First-principles data

harmonic transition-state theory on rev-vdW-DF2 run on reaction CH3CH2I* → CH2CH2I* + H* on Rh(111) precovered with 1.3 hfac per nm², 1.57 nm² cell, hfac: hexafluoroacetylacetonate (remark: this method missed its lab check on clean surfaces' barriers; further bonds break past the saddle) finished: log10 of the forward rate constant in s⁻¹ (200 °C) = 5.9, log10 of the forward rate constant in s⁻¹ (300 °C) = 7.1, log10 of the forward rate constant in s⁻¹ (400 °C) = 7.9
rev-vdW-DF2 run on bare (111)-oriented silver surface, ordered monolayer of the alkyne C8H6 (R-C≡CH → RCC* + ½ H2, R = phenyl), 4.63 molecules per nm², 2 per cell (remark: this kind of calculation missed its lab check) finished: monolayer thickness (from the uncoated surface's top atom to the molecules', not counting H) = 6.8 Å
r2SCAN+rVV10 run on hydroxylated monoclinic HfO2(-111), with 2.3 terminal OH and 2.3 bridging OH per nm², surface O atom (bonded to 3 Hf, and to Ge of the adsorbate; 1.4 Å below the adsorbate-free surface's top heavy atom) beside reacted GeCl4 (split into Cl3Ge (on Hf and O) and Cl (on Hf)), coverage 0.76 per nm² (remark: other products may be lower) finished: shortest bond length O-Hf = 2.22 Å, longest bond length O-Hf = 2.25 Å, bond length O-Ge (to the adsorbate) = 2.01 Å
HSE06 ΔSCF on r2SCAN+rVV10 geometries run on α-cristobalite SiO2(101) with 4.9 single silanols per nm², Si atom (in C6H15O6Si; bonded to 3 O, and to O of the surface) of the adsorbed product of the step O-Si(OEt)3* + O3 → O-Si(OEt)2(OCHMe-OOOH)* (earlier: Si(OEt)4 binds at O-H and loses OEt as EtOH), coverage 0.61 per nm² (remark: its lab check passed, but had no case like this; the product may have lower forms) finished: core-level Si 2p3/2 binding energy (from the vacuum level of the adsorbate-free surface, calibrated to one measured line) = 108.74 eV, core-level Si 2p3/2 binding-energy shift (relative to the substrate's own line) = 0.05 eV
r2SCAN ΔSCF on HSE06 geometries run on a-SiO2 on a-InGaZnO4 (model 2), Si atom (bonded to 4 O at 1.57 to 1.78 Å; 1.9 Å from the defect's centre; 5.1 Å into the amorphous SiO2 from the interface) at an O vacancy (charge +2; 5.7 Å into the amorphous SiO2 from the interface) in a stack (remark: atoms' shifts narrowly missed their lab check; one small model of the interface; atoms move off their sites; the frozen core made Si's shifts 12% too large in test molecules) finished: core-level Si 2p binding-energy shift (relative to the same atom without the defect) = 2.24 eV
rev-vdW-DF2 run on elementary step Mo(N(CH3)2)4(NH3)* → Mo(N(CH3)2)4(NH2)* + H* on the Mo/N-terminated β-Mo2N(001) surface (remark: this method puts whole depositions too far uphill) finished: reaction energy (each species adsorbed separately) = -1.34 eV
DFT (r2SCAN) run on low-density non-crystalline InGaZnO4 (mass density 5.24 g/cm³), O atom (bonded to 2 Ga and 1 Zn; 2.87 Å from the defect) at an O vacancy with one H 2.5 Å away (charge -1; as H on metal; the missing O was bonded to 2 In and 2 Zn; the metals nearest to the vacant site are In at 1.7 Å, Zn at 1.8 Å, In at 2.1 Å, Zn at 2.3 Å and Ga at 3.4 Å) (remark: not checked against measurements; a learned potential made the glass; it may ionize in a larger cell; metals trap two of the electrons, and in HSE06 such forms are almost never as stable as charge +1; without the cell's charged background, about 0.2 eV higher per unit of positive charge; with the core hole its sign may differ) finished: initial-state O 1s binding-energy shift (relative to its element's mean in the defect-free film) = 0.19 eV, initial-state O 1s binding-energy shift (relative to the same atom without the defect) = 0.08 eV
HISS run on 4H-CSi, Be_{Si}-Ti_{Si}, on the hexagonal site of Si and the quasi-cubic site of Si, net spin 2 μB at charge 0 and 1 μB at charge -1 (remark: the spin is unsure; from an extrapolated curve; such barriers missed their lab check, and real ones can be far lower) finished: classical capture barrier from the configuration-coordinate curves (electron capture at charge 0) = 1.95 eV, classical capture barrier from the configuration-coordinate curves (hole capture at charge -1) = 0.02 eV
r2SCAN on r2SCAN+rVV10 geometries run on bare Cu(100), N atom (bonded to 2 C and Si, and to Cu of the surface; one of 2 alike) of intact adsorbed SiMe2(NMe2)2, coverage 0.99 per nm² finished: Bader charge of N (ground state) = -1.47 e
RPBE//rev-vdW-DF2 run on CH3CH2O adsorbed on the Ru(0001) surface with 2.5 preadsorbed acetylacetonate ligands per nm², 1.59 nm² cell, acac: acetylacetonate (remark: the same calculation in rev-vdW-DF2 missed its lab check on clean surfaces; an adsorbed state may be short-lived; the clean surface's cell may differ in width) finished: change in adsorption energy from the clean surface (positive if weaker) = 0.46 eV
hybrid DFT (HSE06) run on rhombohedral Sb2Te3, Re_{Sb} (remark: an unsure finite-size correction; a lower state may be missing; a charge may not be stable; this method missed its lab check on levels) finished: zero phonon line (hole capture at charge 0) = 0.27 eV, relaxation energy (hole capture at charge 0) = 0.07 eV, emission peak if radiative (hole capture at charge 0) = 0.20 eV, emission width at 300 K (hole capture at charge 0) = 0.14 eV
r2SCAN on HSE06 geometries run on wurtzite GaN (P6_3mc), Mn_{Ga}-P_{N}, charge 0, spin 2, about C3v symmetry, nucleus: Ga with 4 N at 1.93 to 1.98 Å, 2.86 Å from the atom with the most spin, mean of 3 alike (remark: the isotropic part lacks core polarization; in a test radical the isotropic part was over 25% off the all-electron value) finished: isotropic ⁶⁹Ga hyperfine coupling a = 7.43 MHz, axial ⁶⁹Ga hyperfine coupling b (A∥ = a + 2b) = 0.63 MHz
r2SCAN+rVV10 run on bare SrO-terminated tetragonal SrTiO3(001) after adsorption of 0.8 HBr per nm², 1.21 nm² cell finished: mean Bader charge before the modification (surface Sr bonded to 1 Br of the added atoms) = 1.61 e, mean Bader charge after the modification (surface Sr bonded to 1 Br of the added atoms) = 1.62 e, mean length of the intact back bonds to O before the modification (surface Sr bonded to 1 Br of the added atoms) = 2.667 Å, mean length of the intact back bonds to O after the modification (surface Sr bonded to 1 Br of the added atoms) = 2.678 Å
r2SCAN ΔSCF on r2SCAN+rVV10 geometries run on clean m-ZrO2(-111), C atom (bonded to 3 H and N; one of 6 alike) of intact adsorbed ZrCp(NMe2)3, coverage 0.75 per nm² (remark: not checked against measurements) finished: core-level C 1s binding-energy shift (relative to C bonded to 3 H and N in gaseous ZrCp(NMe2)3) = -0.22 eV, initial-state part of the C 1s shift (relative to C bonded to 3 H and N in gaseous ZrCp(NMe2)3) = 0.97 eV, final-state (screening) part of the C 1s shift (relative to C bonded to 3 H and N in gaseous ZrCp(NMe2)3) = -1.19 eV
r2SCAN+rVV10 run on acetic acid adsorbed on AlN(10-10), with one NH2 on each top Al and one H on each top N, coverage 1.08 per nm², intact (remark: at best metastable, as a reacted form is lower in r2SCAN+rVV10) finished: net Bader charge on the adsorbate = -0.11 e, vacuum level shift on adsorption = 0.61 eV
r2SCAN with half a core hole run on a-Ga-Zn-O (cation ratio Ga:Zn = 2:1), O atom (neighbours Ga at 1.83 Å (which has 4 O), Ga at 1.85 Å (4 O), Zn at 1.98 Å (4 O)), defect-free, quenched sample 6, 1 eV broadening, energy scale calibrated to ZnO's measured peak (remark: not checked against measurements; a learned potential made the glass) finished: peak cross-section of the O K-edge absorption (1st of 2 peaks) = 1.21 Mb, peak cross-section of the O K-edge absorption (2nd of 2 peaks) = 0.60 Mb
HSE06//r2SCAN+rVV10 run on initially bare anatase TiO2(001) surface at an adsorbed HBr coverage of 7.0 nm⁻², removal of one surface atom as H2O(g), 1.28 nm² cell (remark: not checked against measurements; a rebuilt layer, which a real surface needn't reach; an upper bound; the starting surface has a lower form) finished: removal energy (at the easiest site found, with any ligands taken from the surface) = 0.92 eV
DD-RSH-CAM run on trigonal FOY, Ca_{Y} finished: distance from the Ca atom to its nearest neighbour, F (charge +2) = 2.20 Å, displacement of the Ca atom from the lattice site (charge +2) = 0.46 Å, distance from the Ca atom to its nearest neighbour, O (charge +1) = 2.23 Å, displacement of the Ca atom from the lattice site (charge +1) = 0.37 Å, distance from the Ca atom to its nearest neighbour, O (charge -1) = 2.37 Å, displacement of the Ca atom from the lattice site (charge -1) = 0.05 Å
r2SCAN+rVV10 run on OH–Si(111) with one OH on every atop site, band of the O-H stretch of OH bonded to Si (3 modes per cell) at the reacting site after the step O-H* + HfCl4 → O-HfCl3* + HCl, 1.2 nm² cell (remark: not checked against measurements; an idealized termination; the product may have lower forms) finished: infrared intensity (per cell, field normal to the surface) = 50 km/mol
DFT-PBEsol run on B3 AlSb, N_{Sb}, charge -1, 1 unpaired electron (remark: its small supercell probably lowers the symmetry) finished: distance from N to Al (the 4 nearest Al) = 2.02 Å, stretching force constant between N and Al (the 4 nearest Al) = 3.8 eV/Å²
PBEsol on rescaled r2SCAN geometries run on Mo (Im-3m), Mn-H pair (Mn on Mo's site and interstitial H), 108-site supercell (remark: not checked against measurements; the functionals find different magnetic states; only an order of magnitude, with no vibrational entropy) finished: log10 of the equilibrium pairing constant (the pairs' concentration over the product of the lone atoms', all per host atom, in dilute solution at 100 °C) = 4.6, log10 of the equilibrium pairing constant (the pairs' concentration over the product of the lone atoms', all per host atom, in dilute solution at 400 °C) = 2.8
binary-encounter-Bethe (BEB) theory on G0W0 levels//ωB97X-D3(BJ) run on gaseous GaCl2(NMe3), name: dichloro(trimethylamine)gallium (remark: not checked against measurements) finished: electron-impact ionization rate coefficient (Maxwellian electrons, kT = 2 eV) = 6.9e-16 m³/s, electron-impact ionization rate coefficient (Maxwellian electrons, kT = 3 eV) = 5e-15 m³/s, electron-impact ionization rate coefficient (Maxwellian electrons, kT = 5 eV) = 3.1e-14 m³/s, electron-impact ionization rate coefficient (Maxwellian electrons, kT = 10 eV) = 1.5e-13 m³/s
LC-ωPBE-D3(BJ)/SMD//B3LYP-D4 run on the aqueous cleavage of the Si-Si bond of SiF3-SiH2SiH3 (a cluster model of silicon) by HF2⁻, 3 further explicit waters, etchant at 1 mol/L, associative path (remark: this method missed its lab check) finished: Gibbs energy of the reactant complex relative to the separated reactants (25 °C) = 24.6 kJ/mol, Gibbs energy of the first intermediate relative to the separated reactants (adduct, 25 °C) = -12.5 kJ/mol, Gibbs energy of the second transition state relative to the separated reactants (Si-F forms and H transfer, 25 °C) = 13.1 kJ/mol, Gibbs energy of the second intermediate relative to the separated reactants (adduct, 25 °C) = -0.7 kJ/mol, Gibbs energy of the third transition state relative to the separated reactants (Si-Si breaks and H transfer, 25 °C) = 62.0 kJ/mol, Gibbs energy of the product complex relative to the separated reactants (25 °C) = -134.2 kJ/mol
r2SCAN ΔSCF run on amorphous In-Zn oxide (In:Zn = 1:2), O atom (neighbours Zn at 1.97 Å (which has 4 O), Zn at 1.98 Å (4 O), Zn at 1.99 Å (5 O), In at 2.20 Å (5 O); 2.56 Å from the defect) at interstitial H (charge -1; as H on metal; nearest metals Zn at 1.8 Å, In at 1.9 Å, In at 2.3 Å, Zn at 2.8 Å and Zn at 3.2 Å) (remark: not checked against measurements; a learned potential made the glass; usually not the lowest form at this charge; includes a lasting rearrangement of the glass; without the cell's charged background, about 0.2 eV higher per unit of positive charge) finished: core-level O 1s binding-energy shift (relative to its element's mean in the defect-free film) = 0.03 eV
r2SCAN + T-matrix and Boltzmann transport run on wurtzite ZnO (P63mc), K on Zn's site, charge -1, no free-carrier scattering, 1e20 defects/cm³, averaged over directions (remark: this method missed its lab check on dopants that give free carriers; the defect's scattering is probably a little low) finished: lattice thermal conductivity at 300 K (with only the defect's force-constant change) = 28.6 W/(m K)
ωB97M-V//ωB97X-D3(BJ) run on gas-phase dissociation InCl2(iPr-amd)⁺ → InCl2 + iPr-amd⁺ (rearranged), iPr-amd: N,N'-diisopropylacetamidinato (remark: not checked against measurements) finished: dissociation energy at 0 K = 1.32 eV
DD-r2SCAN run on sapphire (Al2O3), Ge_{Al}-Si_{Al}, in its lowest form at each charge (remark: not checked against measurements) finished: relaxation volume (charge 0) = 8.3 Å³, slope of the formation energy with tensile biaxial strain in the (001) plane (charge 0) = -285 meV/%, slope of the formation energy with tensile strain under uniaxial stress along [100] (charge 0) = -101 meV/%
HSE06 on r2SCAN geometries run on a-In-Ga-O (cation ratio In:Ga = 2:1), Ga atom (bonded to 5 O at 1.85 to 2.26 Å), defect-free, quenched sample 5 (remark: such values missed their lab check; a learned potential made the glass) finished: quadrupole coupling C_Q of ⁷¹Ga = 15.3 MHz
LAK with a full core hole on r2SCAN geometries run on a-In-Zn-O (cation ratio In:Zn = 2:1), O atom (neighbours Zn at 2.02 Å (which has 4 O), In at 2.06 Å (5 O), In at 2.16 Å (4 O), In at 2.24 Å (6 O)), defect-free, quenched sample 1, 1 eV broadening, energy scale calibrated to ZnO's measured peak (remark: not checked against measurements; a learned potential made the glass) finished: peak cross-section of the O K-edge absorption (1st of 3 peaks) = 0.62 Mb, peak cross-section of the O K-edge absorption (2nd of 3 peaks) = 1.12 Mb, peak cross-section of the O K-edge absorption (3rd of 3 peaks) = 0.76 Mb
RPBE//r2SCAN+rVV10 run on β-Si3N4(0001) with 6.0 NH2 and 6.0 NH per nm², reaction N-Zr(NEtMe)3* + N2H4 → N-Zr(NEtMe)2(NHNH2)* + HNEtMe (co-reactant's ligand exchange; following N-H* + Zr(NEtMe)4 → N-Zr(NEtMe)3* + HNEtMe; the grafted Zr is bonded to one NH and one NH2 of the surface), 1.50 nm² cell (remark: r2SCAN+rVV10 missed its lab check on barriers) finished: activation barrier (from the adsorbed state) = 1.13 eV, transition-state energy (relative to the separated reactants) = 1.02 eV, reverse barrier (from the adsorbed products) = 0.32 eV
r2SCAN+rVV10 run on layered hexagonal (held flat) AlN with Sr on 12.5% of the cation sites and Zr on 12.5% of the cation sites, stress-free, one quasi-random Al36Sr6Zr6N48 cell (remark: the same calculation in HSE06 missed its lab check) finished: calculated band gap (counting any defect levels) = 2.1 eV
PBEsol at r2SCAN's lattice run on zinc-blende GaSb (F-43m), Si_{Sb}-H_{i}, charge 0, C3v symmetry, local vibrational mode: the highest of 4, mainly a stretch of Si-H (remark: rough, as the stretch pulls hard on its neighbours) finished: harmonic wavenumber (64-site cell, one k-point) = 1827 cm-1